DFT results

* •N≡Ga3 dangling bond with an added H, near the interface of Si3N4 on polar-face GaN, Si3N4/GaN interface 2, nitrogen-polar (000-1) orientation of the GaN, 1.1 Å into the GaN: r²SCAN (remark: one site in one model; shallow levels aren't counted; a lower structure may be missing) stable charge state across the GaN band gap 0.00 e